At the optB88-vdW//rev-vdW-DF2 level, the surface reaction CH3CH2C_ads → CH3CHC_ads + H_ads on CoSi(100), Co/Si termination (remark: not checked against measurements) shows a reaction energy relative to isolated adsorbed species, without coadsorbate interactions of 0.38 eV.
According to RPBE//rev-vdW-DF2, the reaction CH3C(CH2)CH3* → CH3C(CH)CH3* + H* on Ru(0001) (remark: not checked against measurements) has a reaction energy relative to isolated adsorbed species, without coadsorbate interactions of -0.33 eV.
At the rev-vdW-DF2 level, the reaction of adsorbed IrCl(CO)3 with adsorbed AlH2 to form adsorbed Ir(CO)3 and AlH2Cl on Ir(111) (remark: this method puts whole depositions too far uphill; a bond is so stretched that an adsorbate may be little more than its pieces) shows a reaction energy relative to isolated adsorbed species, without coadsorbate interactions of -1.23 eV.
At the rev-vdW-DF2//r2SCAN+rVV10 level, the reaction GeH3SiH3(g) → GeH3* + SiH3* (dissociative adsorption; the two halves go to opposite ends of two neighbouring dimers) at whichever two nearby dimer atoms give the lowest path (bare Si and bare Si) on clean Si(001)-2×1 (2.36 nm² cell) (remark: not checked against measurements; other bonds change too) shows a product energy referenced to the separated reactants of -3.08 eV.
At the r2SCAN+rVV10 level, the reaction TiCl4 → TiCl3* + Cl* (dissociative adsorption) on clean Mo(110) (1.12 nm² cell) (remark: not checked against measurements; the path is probably at a poor site) shows a product energy referenced to the separated reactants of -3.61 eV.
At the optB88-vdW//rev-vdW-DF2 level, the O-transfer step from adsorbed CCCHCHO to the Cu(111) surface, CCCHCHO* → CHCHCC* + O* (remark: not checked against measurements) shows a reaction energy relative to isolated adsorbed species, without coadsorbate interactions of 0.99 eV.
According to RPBE//rev-vdW-DF2, the dissociation step *CHCCHCHC → *CCHCHC + *CH on the (111) facet of Rh (remark: not checked against measurements) has a reaction energy relative to isolated adsorbed species, without coadsorbate interactions of -0.22 eV.
At the optB88-vdW//r2SCAN+rVV10 level, the reaction O-H* + MoF6 → O-MoF5* + HF (with that O pulled off the surface in the product's settled form) on a-TiO2 slab with 4.1 surface OH per nm² (1.46 nm² cell) (remark: not checked against measurements; one patch of a glass that a learned potential made) shows a ΔE_rxn (separated reactants → adsorbed products) of -0.27 eV, a reaction energy from the separated reactants to the separated products of 0.12 eV, a reaction energy from the separated reactants to the separated products, with the surface annealed of -0.68 eV and an E_des of the gaseous product of 0.39 eV.
According to r2SCAN+rVV10//rev-vdW-DF2, the reaction Ta(NH2)Cl5* → Ta(NH)Cl5* + H* on N-terminated ε-TaN(10-11) (remark: this method puts whole depositions too far uphill) has a reaction energy relative to isolated adsorbed species, without coadsorbate interactions of -2.05 eV.
At the r2SCAN+rVV10 level, the reaction P (adatom) + Si (top layer) → P (top layer) + Si (adatom) (an adatom's exchange into the top layer) on clean strained-Si (001) surface (2×1, +3.0% in-plane strain) (2.51 nm² cell) (remark: not checked against measurements; a bare dimer is flat rather than buckled in some state; its electronic state is in doubt; on this stretched face a flat dimer may be lower) shows a reaction energy of -0.31 eV.
At the rev-vdW-DF2//r2SCAN+rVV10 level, the reaction Mo(PhEt)2 → C16H19Mo* + H* (by C-H scission; Mo(PhEt)2 = bis(ethylbenzene)molybdenum) at a full inhibitor layer of butanethiol (bound by BuSH → C4H9* + S* + ½ H2; 2.7 per nm²) on bare W(110) (1.48 nm² cell) (remark: not checked against measurements; a structure isn't fully relaxed; the inhibitors move aside, over an unknown barrier) shows a ΔE_rxn (separated reactants → adsorbed products) of -0.20 eV.
At the RPBE//rev-vdW-DF2 level, the fragmentation of surface-bound Al(CH3CH(CH2)CH3)I into AlI and CH3CH(CH2)CH3 adsorbates on the aluminum-terminated (110) facet of Al3Ti (remark: this method puts whole depositions too far uphill) shows a reaction energy relative to isolated adsorbed species, without coadsorbate interactions of 0.36 eV.
At the optB88-vdW//r2SCAN+rVV10 level, the reaction PH3 → PH2* + H* (with the H going to the surface's O, opening one of the surface's Si-O bonds) on methyl-terminated amorphous SiO2 with residual OH (2.8 Si-CH3 and 1.4 OH per nm²), a model of SiOCH (1.45 nm² cell) (remark: not checked against measurements; one patch of a glass that a learned potential made; the slab may have a lower form) shows a ΔE_rxn (separated reactants → adsorbed products) of 1.37 eV.
According to optB88-vdW//rev-vdW-DF2, the reaction CNH2* → CNH* + H* on Al-terminated Al3Ta(110) (remark: not checked against measurements) has a reaction energy relative to isolated adsorbed species, without coadsorbate interactions of 0.30 eV.
According to optB88-vdW//rev-vdW-DF2, cleavage of Si2H6* into 2 SiH3* on Si-terminated MoSi2(112) in its tetragonal phase (remark: not checked against measurements) has a reaction energy relative to isolated adsorbed species, without coadsorbate interactions of -1.28 eV.
At the r2SCAN+rVV10 level, the reaction [C2H5O]* + Mo(NtBu)2(NMe2)2 → NMe2* + [C2H5O]Mo(NtBu)2(NMe2) (Mo(NtBu)2(NMe2)2 = bis(tert-butylimido)bis(dimethylamido)molybdenum) at a full inhibitor layer of ethanol (bound by EtOH + OH* → C2H5O* + H2O; 5.4 per nm²), less one molecule per cell, on amorphous Al2O3 with 7.2 OH per nm² (1.11 nm² cell) (remark: not checked against measurements; one patch of a glass that a learned potential made; the slab has a lower form) shows a reaction energy from the separated reactants to the separated products of 0.39 eV.
According to rev-vdW-DF2, the reaction cyclo[C(CCH)CCHCHCH]* → cyclo[C(C)CCHCHCH]* + CH* on Al/Ni-terminated NiAl(110) (remark: not checked against measurements) has a reaction energy relative to isolated adsorbed species, without coadsorbate interactions of 0.63 eV.
At the rev-vdW-DF2//r2SCAN+rVV10 level, the reaction NH2* + PhCOOH → C7H5O2* + NH3 (PhCOOH = benzoic acid) on a-Si3N4 with 4.3 NH2/nm² and 4.3 NH/nm² (1.16 nm² cell) (remark: not checked against measurements; its edge-sharing tetrahedra may be unusually reactive; one patch of a glass that a learned potential made; the slab has a lower form) shows a ΔE_rxn (separated reactants → adsorbed products) of -0.93 eV, a reaction energy from the separated reactants to the separated products of -0.63 eV and an E_des of the gaseous product of 0.30 eV.
At the r2SCAN+rVV10 level, the reaction O-H* + HfCl4 → O-HfCl3* + HCl at a full inhibitor layer of pyrrole (bound by pyrrole + OH* → C4H4N* + H2O; 3.3 per nm²) on amorphous HfO2 with 6.7 OH per nm² (1.19 nm² cell) (remark: not checked against measurements; one patch of a glass that a learned potential made) shows a reaction energy from the separated reactants to the separated products of -0.24 eV.
At the optB88-vdW//rev-vdW-DF2 level, the reaction CCCCC* → CCCC* + C* on Ni/Si-terminated NiSi(111) (remark: not checked against measurements; the surface itself rearranges) shows a reaction energy relative to isolated adsorbed species, without coadsorbate interactions of -0.05 eV.
According to r2SCAN+rVV10, the reaction O-H* + RuCpEt(CO)2 → O-RuEt(CO)2* + CpH (RuCpEt(CO)2 = dicarbonyl(cyclopentadienyl)(ethyl)ruthenium) on hydroxylated monoclinic ZrO2 (-111) surface with a bridging OH density of 4.5 nm⁻² (1.33 nm² cell) (remark: not checked against measurements) has a ΔE_rxn (separated reactants → adsorbed products) of 0.23 eV, a reaction energy from the separated reactants to the separated products of 1.21 eV, a reaction energy from the separated reactants to the separated products, with the surface annealed of 0.57 eV and an E_des of the gaseous product of 0.98 eV.
According to r2SCAN+rVV10//rev-vdW-DF2, the reaction Al(hfac)(CH3)2* → Al(CH3)2* + hfac* on Al-terminated θ-CuAl2(001) (hfac: hexafluoroacetylacetonate) (remark: this method puts whole depositions too far uphill; the surface itself rearranges) has a reaction energy relative to isolated adsorbed species, without coadsorbate interactions of 0.34 eV.
At the rev-vdW-DF2 on r2SCAN+rVV10 geometries level, the reaction Hf-O + NH3 → Hf-NH2 + H-O of one molecule with one Hf-O bond in a-HfSiO4 (at one 2.11 Å bond picked as typical, with the attacked Hf bonded to 6 O, and the leaving O to 1 Si and 2 Hf at angles of 92° and 135° to the bond) (remark: the same calculation in r2SCAN+rVV10 missed its lab check on reaction energies; a learned potential made the glass; other bonds change too; the search is unsure in glasses with a metal; the attacked bond doesn't fully break) shows a ΔE_r with respect to the isolated gas molecule and the empty glass host (exothermic if < 0) of 1.37 eV.
According to rev-vdW-DF2, the surface reaction NiCl(ads) + H(ads) → Ni(ads) + HCl(ads) on Ni(111) (remark: this method puts whole depositions too far uphill) has a reaction energy relative to isolated adsorbed species, without coadsorbate interactions of 1.70 eV.